Calculated properties

1. AuCuAg2 in P4/mmm: WC (remark: doubtful: it includes the strain energy of another functional's geometry) E_mix (ref. AuCu3 and AuAg3, both Pm-3m) 54.83 meV/atom
2. AuCu2Ag in P4/mmm: HSE (remark: doubtful: the cell and its end members may not have kept one structure) E_mix (ref. AuCu3 and AuAg3, both Pm-3m) 40.38 meV/atom